First-principles data

In2SSe2 (Cm); r²SCAN; unit-cell edge length a 7.095 Å; b-axis length 12.22 Å; lattice parameter c 4.107 Å; theoretical density 4.801 g/cm³; mean nearest-neighbor separation 2.494 Å; average distance from Se to its 3 nearest neighbors 2.638 Å
KCl, cell parameters taken from TlCl; GLLB-SC; directional harmonic mean hole mass ⟨1/mh*⟩⁻¹ 2.246 m0